r²SCAN+rVV10 run on NH2/H-terminated Si(100)-(2×1) (one of each per dimer, all NH2 on the same side of the dimer row), band of the Si-H stretch of SiH bonded to three Si (2 modes per cell) at the reacting site after the step N-H* + MoO2Cl2 → N-MoO2Cl* + HCl, supercell cross-section 1.2 nm² (remark: the product may have lower forms) finished: average length of the bonds undergoing the stretching vibration = 1.492 Å, Cartesian IFC between the bonded atoms in the bond direction = 16.1 eV/Å²
DFT (r2SCAN) run on amorphous InGaZnO4, Zn atom (bonded to 6 O at 1.95 to 2.27 Å), defect-free, quenched sample 7 (remark: such values missed their lab check; a learned potential made the glass) finished: ⁶⁷Zn quadrupolar coupling constant C_Q = -18.8 MHz, electric field gradient asymmetry parameter = 0.51
r²SCAN with HSE06 band edges run on Ge, B at an interstitial site (B_i) (remark: a lower state may be missing; the guest may have taken a host atom's site; this method missed its lab check) finished: highest stable charge state = 1 e
DFT (LDA) run on wurtzite AlN with Mg on 12.5% of the cation sites and Sn on 12.5% of the cation sites, stress-free, one quasi-random Al36Mg6Sn6N48 cell, uniform polarization reversal through the layered hexagonal structure (remark: not checked against measurements) finished: ΔE_sw (switching barrier) = 187.3 meV per formula unit, reaction energy of polarization switching, E_final − E_initial, without dopant rearrangement = -6.6 meV per formula unit, c-axis spontaneous polarization, half the polarization change on switching = 128.9 μC/cm2
HSE06 ΔSCF on r²SCAN+rVV10 geometries run on amorphous SiO2 with 4.1 OH per nm², Cl atom (in a molecule with no bond to the surface; bonded to Si; accepting an H bond from O; one of 3 alike) of intact adsorbed Si(nPr)Cl3, coverage 0.69 per nm² (remark: its lab check passed, but had no case like this; one small patch, and a learned potential made the glass; the surface is metastable, as it has a lower form) finished: binding energy E_b of the chlorine 2p3/2 level with respect to the vacuum level of the surface without adsorbates (calibrated to one measured line) = 205.90 eV
harmonic transition-state theory on RPBE//rev-vdW-DF2 run on the reaction N(CH3)2* → CH3NCH2* + H* on Si-terminated tetragonal WSi2(112) finished: log10 k_fwd (s⁻¹) at 200 °C = -0.6, log10 k_fwd (s⁻¹) at 300 °C = 1.6, log10 k_fwd (s⁻¹) at 400 °C = 3.2
harmonic transition-state theory on RPBE//rev-vdW-DF2 run on the reaction Al(N(CH3)2)3* + TiI4* → Al(N(CH3)2)3I* + TiI3* on Al-terminated γ-TiAl(110) (remark: may include the slab's own magnetism; the program warned about an electronic state; close to its periodic image, so may depend on the cell's size) finished: log₁₀(k_−1/s⁻¹), reverse step, per site with θ = 1 for each reacting adsorbate, T = 300 °C = 6.6
DFT (r2SCAN) run on a-InZnO (In:Zn = 5:1), O atom (neighbours Zn at 1.97 Å (which has 4 O), In at 2.12 Å (6 O), In at 2.20 Å (4 O), In at 2.39 Å (6 O); 3.05 Å from the defect) at an O vacancy (charge +1; the missing O was bonded to 2 In and 1 Zn; nearest metals In at 1.6 Å, Zn at 2.1 Å, In at 2.5 Å, In at 2.6 Å and Zn at 2.7 Å) (remark: not checked against measurements; a learned potential made the glass; it may ionize in a larger cell; this form is never the stable one in HSE06) finished: ¹⁷O isotropic hyperfine coupling constant = -56.9 MHz, smallest-magnitude principal value of the ¹⁷O hyperfine tensor = -43.8 MHz, ¹⁷O hyperfine tensor eigenvalue of second-largest magnitude = -44.0 MHz, largest-magnitude principal component of the oxygen-17 hyperfine interaction = -82.9 MHz
DFT (r2SCAN) run on amorphous Ta50C25N25 with one Ta atom replaced by Ti, averaged over the different sites (remark: a learned potential made the glass) finished: net atomic charge of Ti from Bader analysis = 1.55 e, volume assigned to titanium by Bader partitioning of the charge density = 9.4 Å^3, on-site magnetic moment of Ti = 0.0 μ_B, shortest interatomic distance from Ti = 2.05 Å
r²SCAN-D4//ωB97X-D3(BJ) run on gas-phase ion-pair production with cation rearrangement (e⁻ + SiCl3(NiPr2) → SiCl3⁻ + NiPr2⁺ + e⁻) (remark: not checked against measurements) finished: minimum energy thermochemically required for the reaction at 0 K = 6.27 eV
r²SCAN+rVV10 run on SiMeCl3 adsorbed on bare Rh(111), not dissociated, surface concentration 1.01E14 cm-2 (remark: this method missed its lab check; at best metastable, as a reacted form is lower in r2SCAN+rVV10) finished: E_ad (negative values indicate attraction to the surface) = -0.84 eV
r²SCAN-D4//ωB97X-D3(BJ) run on gaseous ZnCl(OSiH3), name: chloro(siloxo)zinc (remark: not checked against measurements) finished: vertical ionization potential = 10.20 eV, adiabatic ionisation energy = 10.05 eV, vertical electron affinity (VEA) = 0.35 eV, adiabatic electron affinity = 1.15 eV, VDE of the anion = 2.65 eV